Computed values

With HSE06-D3(BJ)//r2SCAN+rVV10 with a CCSD(T) cluster correction, we obtain for the etch step (*Si)3SiCl + H2O(g) → (*Si)2SiCl(OH) + *SiH (H2O breaking the Si-Si back bond) on H-covered Si(111) with one adatom bound to each topmost Si (1.15 nm² cell) (remark: r2SCAN+rVV10 missed its lab check on barriers) an activation barrier (from the adsorbed state) of 2.28 eV, a transition-state energy (relative to the separated reactants) of 2.14 eV and a reverse barrier of 2.00 eV. Calculations on the reaction O-H* + SiMe(OMe)3 → O-SiMe(OMe)2* + MeOH (first ligand exchange) on amorphous SiO2 with 4.1 OH per nm² (1.45 nm² cell) with r2SCAN+rVV10 (remark: this method missed its lab check on barriers; one patch of a glass that a learned potential made) yield an activation barrier (from the adsorbed state) of 1.28 eV, a transition-state energy (relative to the separated reactants) of 0.02 eV, a reverse barrier (from the adsorbed products) of 1.21 eV and an overall barrier (largest rise from any state to a later one, desorption included) of 1.28 eV. Calculations on the reaction GeH4(g) + Cl* → H* + GeH3Cl(g) (exchange with a surface group; the two bonds swap partners) at a surface Ge atom next to Si on Si(001)-2x1:Cl (2.36 nm² cell) with r2SCAN+rVV10 (remark: not checked against measurements) yield an activation barrier (from the adsorbed state) of 1.40 eV, a transition-state energy (relative to the separated reactants) of 1.26 eV, a reverse barrier (from the adsorbed products) of 1.21 eV and an overall barrier (largest rise from any state to a later one, desorption included) of 1.40 eV.